DFT results

According to PBEsol+U, BaSrTi2O6 (P4/mmm) (at 1.5 GPa) has a cell volume per atom of 12.3 Å³ per atom. According to GGA-PBE, A15 Cr₃Ge (-3% uniaxial strain parallel to [110]) has a cell volume per atom of 11.8 Å³ per atom.